Crystal  Space group  Case  Theory  Remark  Result
Hf3ZrO8  P-4m2  -1% biaxial strain in the (110) plane  GGA-PBEsol  -  a-axis lattice constant 3.550 Å; unit-cell edge length c 10.18 Å; crystallographic density D_x 9.766 g/cc; mean NN distance 2.063 Å; shortest Zr–neighbor distance in the first coordination shell 2.071 Å; largest Zr–ligand distance in the first coordination shell 2.071 Å
V5CuFe4  P4/mmm  -  SevenNet-l3i5 (machine-learned potential)  doubtful: it relaxed to a cell whose proportions differ from the given one's by over 8%; without LO-TO splitting  ω_max(Γ) 330 cm-1
C8H8ClNO6  P-1  -  r²SCAN+D3(BJ)  -  CBM effective mass 2.92 m0
KFeAlH6  P312  constrained to the KOsAlH6 lattice  GW (G₀W₀@r²SCAN)  -  calculated E_g 2.63 eV
Na3Ba3As2Bi  P-62m  under an applied pressure of 3 GPa  r²SCAN  -  CBM effective mass 0.30 m0
ordered Hg0.25Zn0.75Se0.75Te0.25  Imm2  -  PET-OMAD-S (machine-learned potential)  without LO-TO splitting  ω_max(Γ) 212 cm-1
Ti2NbCu6  P6/mmm  -  PET-MAD-S 1.6 (machine-learned potential)  -  Voigt–Reuss–Hill shear modulus 43.09 GPa; modulus of elasticity (Hill average) 116.6 GPa; stiffness matrix element C11 240.1 GPa; stiffness matrix element C12 95.21 GPa; stiffness matrix element C13 70.63 GPa; stiffness matrix element C33 235.1 GPa
Ga3BAs4  Cm  -  GGA-PBEsol  -  calculated E_g 0.30 eV